DFT results

Compound & Symmetry & System & Method & Valence band maximum below the vacuum level [eV] \\
\hline
Ruddlesden-Popper Ba2ZrO4 & I4/mmm & (001) surface, 13.4 Å film & HSE06@PBE & 5.00 \\